Task: estimate the r²SCAN and PBEsol+U result for Zn4MnSe4S in Imm2, orthorhombic.
Answer: largest longitudinal e 0.07 C/m², largest longitudinal d 0.9 pC/N, largest shear d 2.0 pC/N, size of hydrostatic d 0.1 pC/N, largest longitudinal g 10.8 mV m/N and largest thickness coupling k2 0.0 %

Q: What does DFT-r2SCAN give for LiCdBO3 in P-6?
A: The largest longitudinal e is 0.51 C/m², the largest longitudinal d is 4.4 pC/N, the largest shear d is 8.9 pC/N, the size of hydrostatic d is 0.0 pC/N, the largest longitudinal g is 64.5 mV m/N and the largest thickness coupling k2 is 2.1 %.

Q: What does DFT-r2SCAN give for PbZrO4 in I4_1md, tetragonal?
A: The largest longitudinal e is 0.39 C/m², the largest longitudinal d is 1.7 pC/N, the largest shear d is 2.0 pC/N, the size of hydrostatic d is 0.4 pC/N, the largest longitudinal g is 8.5 mV m/N and the largest thickness coupling k2 is 0.2 %.

Task: estimate the DFT-r2SCAN result for Mg4P6N12S in I-43m.
Answer: largest longitudinal e 0.33 C/m², largest longitudinal d 1.8 pC/N, largest shear d 3.0 pC/N, size of hydrostatic d 0.0 pC/N, largest longitudinal g 26.4 mV m/N and largest thickness coupling k2 0.6 %

Task: estimate the r²SCAN+rVV10 and r²SCAN result for Ag2SiTe3 in Cc, monoclinic.
Answer: largest longitudinal e 0.24 C/m², largest clamped film e31f 0.35 C/m² and largest harvesting figure 1.2 GPa

Task: estimate the DFT-r2SCAN result for InTa7O19 in P-6c2, hexagonal.
Answer: largest longitudinal e 0.24 C/m², size of hydrostatic d 0.0 pC/N, largest longitudinal g 21.9 mV m/N, largest thickness coupling k2 0.1 %, largest clamped film e31f 0.45 C/m² and largest harvesting figure 0.72 GPa

Task: estimate the r²SCAN+rVV10 and r²SCAN result for Cu2MgGeTe4 in I-42m, tetragonal.
Answer: largest longitudinal e 0.03 C/m², largest longitudinal d 0.5 pC/N, largest shear d 1.6 pC/N, size of hydrostatic d 0.0 pC/N, largest longitudinal g 3.9 mV m/N and largest thickness coupling k2 0.0 %

Q: What does DFT-r2SCAN give for CdZnO2 in Cmc21?
A: The largest longitudinal e is 1.03 C/m², the largest longitudinal d is 10.7 pC/N, the largest shear d is 20.2 pC/N, the size of hydrostatic d is 1.2 pC/N, the largest longitudinal g is 83.9 mV m/N and the largest thickness coupling k2 is 4.6 %.

Q: What does DFT-r2SCAN give for AgCNH2S2 in I-42d?
A: The largest longitudinal e is 0.09 C/m², the largest longitudinal d is 2.4 pC/N, the largest shear d is 5.8 pC/N, the size of hydrostatic d is 0.0 pC/N, the largest longitudinal g is 30.9 mV m/N and the largest thickness coupling k2 is 0.1 %.

Q: What does DFT-r2SCAN give for Y4C3 in I-43d, cubic?
A: The largest longitudinal e is 3.60 C/m², the largest longitudinal d is 58.1 pC/N, the largest shear d is 101 pC/N, the size of hydrostatic d is 0.0 pC/N, the largest longitudinal g is 56.1 mV m/N and the largest thickness coupling k2 is 12.7 %.

Q: What does DFT-r2SCAN give for AgZn2GaS4 in I-42m?
A: The largest longitudinal e is 0.16 C/m², the largest longitudinal d is 2.1 pC/N, the largest shear d is 4.3 pC/N, the size of hydrostatic d is 0.0 pC/N, the largest longitudinal g is 26.6 mV m/N and the largest thickness coupling k2 is 0.3 %.

Q: What does DFT-r2SCAN give for CuHg2BS4 in I-4, tetragonal?
A: The largest longitudinal e is 0.39 C/m², the largest longitudinal d is 5.2 pC/N, the largest shear d is 15.8 pC/N, the size of hydrostatic d is 0.0 pC/N, the largest longitudinal g is 29.6 mV m/N and the largest thickness coupling k2 is 0.7 %.